Calculated properties

YbSnWO<sub>6</sub> (space group P4mm, no. 99) / DFT (PBEsol) (remark: doubtful; 4f levels left out) / computed VBM–CBM gap: 0.16 eV
cubic caesium lead bromide, +4.5% shear strain between [110] and [001] / DFT (PBEsol) / computed VBM–CBM gap: 1.38 eV
Rb<sub>2</sub>ZnNiCl<sub>6</sub> (space group P-3m1, no. 164) / hybrid DFT (HSE06) / computed VBM–CBM gap: 4.27 eV
ordered Sn<sub>0.5</sub>Si<sub>0.5</sub>O<sub>2</sub> (space group C2, no. 5) / HSE06@PBE / computed VBM–CBM gap: 4.41 eV
TlAuNP (space group R3m, no. 160), at 3 GPa / DFT (PBE) / computed VBM–CBM gap: 0.00 eV
ordered Ge<sub>0.4</sub>Si<sub>0.6</sub> (space group C2/m, no. 12) / DFT (r2SCAN) / computed VBM–CBM gap: 0.71 eV
nickel titanium trioxide (space group R3c, no. 161) / hybrid DFT (HSE06) / computed VBM–CBM gap: 3.99 eV
ordered W<sub>0.5</sub>Mo<sub>0.5</sub>Te<sub>2</sub> (space group Cm, no. 8), at 4 GPa / HSE06@PBE / computed VBM–CBM gap: 0.80 eV